DFT results

ωB97X-D3(BJ) run on gaseous ReOF3⁺, doublet, cation of: trifluorooxorhenium finished: widest angle at rhenium between Re–F and Re–O bonds = 121 deg